Calculated properties

A substitutional nitrogen dopant adjacent to a substitutional germanium dopant (N_C–Ge_C) in C (Fd-3m) (charge state -1, Cs symmetry) was studied in r2SCAN, where its average distance between the defect N atom and 2 neighboring C atoms equals 1.374 Å and its net μ_spin equals 0 μB.